Simulation summary

compound & functional & remark & mass density [g cm⁻³] & modulus of elasticity in tension [GPa] & mean cation coordination number & average bond length d_avg [angstrom] & formation energy [eV atom⁻¹] \\
\hline
amorphous Si88B12 oxide & r2SCAN+rVV10 & a learned potential made the glass & 2.106 & 58.6 & 3.88 & 1.598 & -2.91 \\
amorphous Zn78W17Ge5 oxide & r2SCAN+rVV10 & a learned potential made the glass & 5.899 & 74.0 & 4.43 & 1.950 & -1.78 \\